DFT results

| Formula | Space group | Method | Result |
|---|---|---|---|
| NaScTe₂ | I4₁/amd, tetragonal | r2SCAN meta-GGA | net magnetic moment 0.0 μB per atom |
| lithium hexafluoroferrate(III) | C2, monoclinic | r2SCAN+U | density 3.10 g/cm³; energy above competing phases 21 meV/atom |
| ThTe₂I₂ | C2/m, monoclinic | r2SCAN+rVV10 | hole mass in the heaviest direction 40.04 mₑ; holes' distance to the next band at their edge 0.42 eV; electrons' least distance to the next band, among the states near their edge 0.66 eV; holes' least distance to the next band, among the states near their edge 0.25 eV; mean mass of the heavier carrier 1.43 mₑ |
| BaSrNH | P3m1, trigonal | DD-RSH-CAM with spin-orbit coupling | computed band gap 3.2 eV |